With PBEsol, we obtain for HfCoGa(10-10) in P-62m, No. 189 (17.9 Å thin film) a work function of 4.18 eV.
Calculations on rocksalt indium(III) nitride(001) in Fm-3m, No. 225 (7.0 Å thin film) with PBEsol yield a work function of 4.35 eV.
With PBE, we obtain for TiAl3-type TaGa3(100) (3.8 Å thin film) a work function of 3.86 eV.
With LDA, we obtain for ordered CdS0.5Se0.5(100) in P4/nmm, No. 129 (10.0 Å thin film) a work function of 4.92 eV.
Calculations on the (11-20) face of calcium magnesium silicide (CaMgSi) in P-6m2, No. 187 (11.4 Å thin film) with vdW-DF-C09 yield a work function of 3.34 eV.
Calculations on δ-NbNi3(100) (6.4 Å thin film) with PBE yield a work function of 4.68 eV.
With PBE, we obtain for KNbS2(11-20) in P63/mmc, No. 194 (3.4 Å thin film) (remark: doubtful) a work function of 2.92 eV.
With PBE, we obtain for the (110) surface of ZrCu2Cd in Fm-3m (9.1 Å film) a work function of 4.05 eV.
Calculations on oP10-iron tetraboride(010) (5.3 Å thin film) with LDA yield a work function of 6.12 eV.
With PBE, we obtain for the (110) surface of rock-salt TiN in Fm-3m (7.5 Å film) a work function of 3.08 eV. When TiN (Fm-3m) is measured, the work function is 4.7 eV.
With PBEsol, we obtain for the (110) surface of Fe2CoNi in P4/mmm (4.1 Å film) (remark: doubtful: the cells may differ in a second way, such as a distortion that only some of them made, so their differences needn't come from the stated change) a work function of 4.90 eV.
With LDA, we obtain for ZrLi(100) in P4/nmm, No. 129 (6.0 Å thin film) a work function of 3.27 eV.
Calculations on a (110) slab of PbBi (film thickness ~12 Å, {100}-oriented with respect to the parent cubic axes, In in place of the outermost Pb) with PBEsol yield a work function of 3.85 eV.
Calculations on an atomically thin sheet of B2CTe in P3m1, No. 156 (2 layers thick) with rev-vdW-DF2 (remark: doubtful) yield a work function of 3.26 eV.
With r2SCAN, we obtain for BGaAlP3(010) in Imm2, No. 44 (5.4 Å thin film) a work function of 5.46 eV.
Calculations on Cu2TlTe2(100) in I4/mmm, No. 139 (5.9 Å thin film) with PBEsol yield a work function of 4.83 eV.
With r²SCAN+SOC, we obtain for the (001) face of thorium dodecaboride (ThB12) in Fm-3m, No. 225 (11.3 Å thin film) a work function of 4.96 eV.
With PBEsol, we obtain for rocksalt lanthanum antimonide(001) in Fm-3m, No. 225 (9.8 Å thin film) a work function of 3.72 eV.
With PBEsol, we obtain for Ru2PtNi(11-20) in P3m1, No. 156 (6.7 Å thin film) a work function of 4.82 eV.
Calculations on MoPtNi(100) in Imm2, No. 44 (4.0 Å thin film) with PBEsol yield a work function of 4.95 eV.
Calculations on hexagonal molybdenum phosphide(11-20) (9.6 Å thin film) with PBEsol yield a work function of 4.61 eV.
Calculations on Ce2BiO2(101) in I4/mmm, No. 139 (7.6 Å thin film) with PBEsol yield a work function of 2.11 eV.
With r2SCAN, we obtain for NiZnAs2Te2(100) in Pmn21, No. 31 (6.5 Å thin film) a work function of 4.57 eV.
With PBE, we obtain for the (110) surface of TiTaC in Imma (4.3 Å film) a work function of 4.07 eV.